When gaseous RhH(CO)4 (name: tetracarbonylhydridorhodium) is calculated with ωB97X-D3(BJ), the ∠(C–Rh–H)_max is 180 degrees.